low-density a-InGaZnO$_4$ model with ρ = 5.53 g·cm⁻³, O atom (bonded to 1 In, 1 Ga and 1 Zn; 2.95 Å from the defect) at interstitial H (charge -1; as H on metal; nearest metals Ga at 1.6 Å, In at 2.5 Å, In at 2.5 Å, Zn at 2.6 Å and Ga at 2.6 Å) by r2SCAN (remark: such values missed their lab check; a learned potential made the glass; usually not the lowest form at this charge) => NQCC C_Q for ¹⁷O 5.92 MHz, η (EFG) 0.38